Computed values

1. GaAlB2P4 [Pm]: DFT (PBEsol) volume 15.7 Å³ per atom